non-crystalline Si3N4 with 4.3 surface NH2 and 4.3 surface NH per square nanometer, reaction N-H* + RuO4 → N-RuO3(OH)*, 1.16 nm² cell by HSE06-D3(BJ)//r2SCAN+rVV10 (remark: r2SCAN+rVV10 missed its lab check on barriers; a lower path may exist; a spin crossing wasn't calculated; its edge-sharing tetrahedra may be unusually reactive; one patch of a glass that a learned potential made; the slab has a lower form) => transition-state energy (relative to the separated reactants) 0.57 eV
PdAl [P2_13, no. 198], 0.2 at.% excess Pd by RPBE + transition-state theory with r2SCAN vibrations (remark: the same calculation in r2SCAN missed its lab check on diffusion in compounds) => Arrhenius activation energy at 300 °C of the net-transport (not tracer) diffusivity of Pd 1.69 eV, log10 of the net-transport (not tracer) diffusivity of Pd in cm²/s at 100 °C -27.7, log10 of the net-transport (not tracer) diffusivity of Pd in cm²/s at 300 °C -19.8, log10 of the net-transport (not tracer) diffusivity of Pd in cm²/s at 400 °C -17.6
inward diffusion of C at the Pd(111) surface, 1.7 C atoms/nm², from its most stable site up to 2.15 Å deep to that 2.15 to 4.3 Å deep by rev-vdW-DF2 + harmonic transition-state theory => log10 of the rate constant in s⁻¹ (200 °C) -6.0, log10 of the rate constant in s⁻¹ (300 °C) -2.7, log10 of the rate constant in s⁻¹ (400 °C) -0.4
amorphous SiO2 with 4.1 OH per nm², reaction [C2H3O2]* + MoCl5 → Cl* + [C2H3O2]MoCl4 at a full inhibitor layer of acetic acid (bound by AcOH + OH* → C2H3O2* + H2O; 3.4 per nm²), less one molecule per cell,, 1.45 nm² cell, gas at 10 Pa by transition-state theory on HSE06-D3(BJ)//r2SCAN+rVV10 (remark: not checked against measurements; an unconfirmed saddle; one patch of a glass that a learned potential made; the slab has a lower form; with estimated vibrations) => log10 of the rate constant of the reaction from the adsorbed state in s⁻¹ (400 °C) -0.7
hydrogen-passivated silicon (110) surface outside the reaction site, reaction SiCl2(g) → SiCl2* (addition to dangling bonds; the Si atom bridges the two sites) at two bonded surface atoms (bare Ge and bare Ge), 1.25 nm² cell by HSE06-D3(BJ)//r2SCAN+rVV10 with a ωB97M-V cluster correction (remark: not checked against measurements) => reaction energy (from the separated reactants to the product) -1.65 eV
non-crystalline InGaZnO4 formed by cooling at 3 kelvin per picosecond, O atom (bonded to 3 In and 1 Zn at 2.03 to 2.20 Å), defect-free, quenched sample 2 by LAK on r2SCAN geometries (remark: such values missed their lab check; a learned potential made the glass) => quadrupole coupling C_Q of ¹⁷O -2.26 MHz
anatase TiO2, Fe-on-Ti substitution (Fe_Ti), charge +2, spin 2, about Cs symmetry, nucleus: O with 1 Fe at 1.83 Å and 2 Ti at 2.04 to 2.06 Å, 1.83 Å from the atom with the most spin, mean of 2 alike by DD-PBE0 on HSE06 geometries (remark: a lower, rearranged state exists) => isotropic ¹⁷O hyperfine coupling a -6.81 MHz, axial ¹⁷O hyperfine coupling b (A∥ = a + 2b) -6.61 MHz, quadrupole coupling eQVzz/h of ¹⁷O -5.16 MHz, net spin on the atom (in its Voronoi cell) 0.172 electrons
HfNiGe [Pnma, no. 62], r2SCAN structure, axes b < a < c by DFT (r2SCAN) => product ρλ of resistivity and mean free path (constant mean free path, along a) 179 ×10⁻¹⁶ Ω m², product ρλ of resistivity and mean free path (constant mean free path, along b) 84.7 ×10⁻¹⁶ Ω m², product ρλ of resistivity and mean free path (constant mean free path, along c) 119 ×10⁻¹⁶ Ω m², product ρλ of resistivity and mean free path (constant mean free path, from the conductivity's mean over directions) 116 ×10⁻¹⁶ Ω m²
bare (100) face of TiN, reaction Ru(dmbd)(CO)3 → Ru(dmbd)(CO)2* + CO* (Ru(dmbd)(CO)3 = tricarbonyl(2,3-dimethylbutadiene)ruthenium), 1.16 nm² cell, gas at 10 Pa by transition-state theory on optB88-vdW//r2SCAN+rVV10 (remark: r2SCAN+rVV10 missed its lab check on sticking probabilities; the product can fall back, so it assumes a further step that takes 1 s; with estimated vibrations) => log10 of the net rate per site in s⁻¹, ignoring competing reactions (150 °C) -2.5, log10 of the net rate per site in s⁻¹, ignoring competing reactions (250 °C) -4.0, log10 of the net rate per site in s⁻¹, ignoring competing reactions (350 °C) -6.0, log10 of the net rate per site in s⁻¹, ignoring competing reactions (450 °C) -7.4
wurtzite GaN [P6_3mc, no. 186], Fe-on-Ga substitution (Fe_Ga), charge -1, spin 2, about Cs symmetry, nucleus: Ga with 4 N at 1.91 to 1.97 Å, 3.18 Å from the atom with the most spin, mean of 2 alike by hybrid DFT (HSE06) => quadrupole coupling eQVzz/h of ⁶⁹Ga -13.7 MHz, field-gradient asymmetry η 0.31, net spin on the atom (in its Voronoi cell) 0.004 electrons, net s spin on the atom (in its PAW sphere) 0.001 electrons, net p spin on the atom (in its PAW sphere) 0.002 electrons, net d spin on the atom (in its PAW sphere) 0.001 electrons
gaseous Mo(NtBu)(OH), name: (tert-butylimido)(hydroxo)molybdenum by binary-encounter-Bethe (BEB) theory on Hartree-Fock orbitals with an ωB97M-V threshold (remark: not checked against measurements; Hartree-Fock's electronic state may differ from DFT's) => total electron-impact ionization cross section at 8 eV 0.0890 Å², total electron-impact ionization cross section at 10 eV 0.450 Å², total electron-impact ionization cross section at 12 eV 1.07 Å², total electron-impact ionization cross section at 15 eV 2.71 Å², total electron-impact ionization cross section at 20 eV 6.72 Å², total electron-impact ionization cross section at 30 eV 12.6 Å²
the Σ17 (334)[1-10] symmetric tilt grain boundary in CsCl-type NiAl by DFT (r2SCAN) => radius of the largest interstitial hole, to the nearest nucleus 2.05 Å
bare Ni(111) surface, ordered monolayer of the thiol C4H10S (R-SH → RS* + ½ H2, R = butyl), 4.81 molecules per nm², 1 per cell by optB88-vdW on rev-vdW-DF2 geometries (remark: not checked against measurements) => reaction energy per molecule (from the uncoated surface and the gas, negative if favourable) -2.02 eV
TaCl5/(2×2)-O/Ru(0001) with a quarter monolayer of hcp-site O, coverage 0.99 per nm², intact by rev-vdW-DF2 (remark: not checked against measurements) => adsorption energy (negative if bound) -2.67 eV
bare Mo(110), one impact of a neutral 25 eV Cl atom, incident along the normal, on a line that passes 0.87 Å from Mo at the top and 0.84 Å from Mo 2.1 Å below the top, slab at 0 K by r2SCAN molecular dynamics (remark: not checked against measurements; one trajectory, not a mean) => kinetic energy of the reflected Cl 6.43 eV, share of its energy that the reflected Cl keeps 25.7 %, exit angle of the reflected Cl (from the normal) 37 degrees, scattering angle of the reflected Cl (from its incident direction) 143 degrees
S substituting for Cu at the (211) twin boundary in θ-CuAl2, most stable site, one solute atom per 0.74 nm² by DFT (r2SCAN) => shortest S-Al distance from the solute 2.32 Å, Voronoi volume of the S solute 15.8 Å³
aqueous-phase acidic hydrolysis of the silicon–nitrogen bond by H3O⁺ in silicon nitride modeled as the SiF3-NH2 cluster, 3 further explicit waters, etchant at 1 mol/L, an alternative to the lowest path found, associative path by PBE0-D3(BJ)/SMD//B3LYP-D4 (remark: this method missed its lab check; rough, as a constrained structure stands in for a saddle; a structure keeps a stray imaginary mode; probably too high, as the hydronium must stay beside the bond; ωB97M-V's Si-N barriers are far below those from measured etch rates) => Gibbs energy barrier at 25 °C (largest rise from the reactants or any minimum reached first) 54.5 kJ/mol
adsorbate-free Si(100) with buckled Si-Si dimers in a p(2×2) arrangement, N atom (in C2H6N; bonded to 2 C, and to Si of the surface) of reacted SiH3(NMe2) (split into SiH3 (on Si) and C2H6N (on Si)), coverage 0.85 per nm² by PBEsol ΔSCF on r2SCAN+rVV10 geometries (remark: not checked against measurements; other products may be lower) => core-level N 1s binding-energy shift (relative to N bonded to 2 C and Si in gaseous SiH3(NMe2)) -1.18 eV
a-InGaZnO (In:Ga:Zn = 2:1:3), O atom (bonded to 1 In and 3 Zn; 3.57 Å from the defect) at an O vacancy (charge +2; the missing O was bonded to 1 In, 1 Ga and 2 Zn; nearest metals Zn at 2.1 Å, Zn at 2.1 Å, In at 2.4 Å, Ga at 2.6 Å and In at 3.0 Å) by HSE06 on r2SCAN geometries (remark: such values missed their lab check; a learned potential made the glass) => quadrupole coupling C_Q of ¹⁷O -1.74 MHz
Pd5ZnSe [P4/mmm, no. 123], r2SCAN structure by hybrid DFT (HSE06) => ballistic conductance per area (across the (001) plane) 0.285 ×10¹⁵ S/m², ballistic conductance per area (across the (100) plane) 0.212 ×10¹⁵ S/m², ballistic conductance per area (across the (110) plane) 0.213 ×10¹⁵ S/m², ballistic conductance per area (across the (101) plane) 0.237 ×10¹⁵ S/m², ballistic conductance per area (across the (111) plane) 0.225 ×10¹⁵ S/m²
F⁻-assisted hydrolysis of the Si–O bond in Si(OSiH3)2F-OSiH3 (SiO2 cluster model) in aqueous solution, 3 further explicit waters, etchant at 1 mol/L, associative path by r2SCAN-D4/SMD//B3LYP-D4 (remark: this method missed its lab check) => Gibbs energy of the reactant complex relative to the separated reactants (25 °C) 17.0 kJ/mol, Gibbs energy of the first transition state relative to the separated reactants (Si-O forms, 25 °C) 44.2 kJ/mol, Gibbs energy of the first intermediate relative to the separated reactants (adduct, 25 °C) 29.3 kJ/mol, Gibbs energy of the second transition state relative to the separated reactants (2 H transfers, 25 °C) 33.7 kJ/mol, Gibbs energy of the second intermediate relative to the separated reactants (adduct, 25 °C) 29.3 kJ/mol, Gibbs energy of the third transition state relative to the separated reactants (Si-O breaks and H transfer, 25 °C) 40.6 kJ/mol
aqueous [CrCl5(H2O)]²⁻, octahedral, quartet by B3LYP-D4/C-PCM with no outer waters => highest harmonic wavenumber 3761 cm-1
4H-SiC, Ru-on-Si substitution (Ru_Si), on the 2b site with 4 C neighbours at a mean 1.89 Å by r2SCAN with HSE06 band edges (remark: such peaks were too low in GaN) => emission peak if radiative (electron capture at charge +1) 1.98 eV
zircon-type HfSiO4, vacancy–vacancy complex (Vac_O–Vac_O), charge -1, spin 1/2, about C1 symmetry, nucleus: Hf with 6 O at 2.13 to 2.58 Å, with the most spin by hybrid DFT (HSE06) (remark: hardly checked against measurements for such a metal; this charge is never the stable one; the orbital term is left out, and may be large; the isotropic part lacks core polarization) => isotropic ¹⁷⁷Hf hyperfine coupling a -31.8 MHz, axial ¹⁷⁷Hf hyperfine coupling b (A∥ = a + 2b) -7.53 MHz